DFT results

Li₂RhIn (space group F4̄3m) was studied in LDA, where its electronic DOS in a window of about ±0.2 eV centered on the Fermi energy equals 0.344 states/eV per atom and its average electron speed at the Fermi level equals 7.704 10⁵ m/s.

Within r2SCAN, ScCuPb (space group F4̄3m) is found to have a theoretical density of 8.392 g/cm³, an average nearest-neighbour interatomic distance of 2.727 Å, a cell parameter a of 6.298 Å and a mean Cu-site bond distance (CN = 8) of 2.727 Å.

Within PBEsol, fluorite-type PtSn₂ (remark: without LO-TO splitting) is found to have a top zone-centre optical mode of 143 cm-1.

Within SOGGA, CsSnCl2Br (space group Cm) (remark: without LO-TO splitting) is found to have a top zone-centre optical mode of 90 cm-1.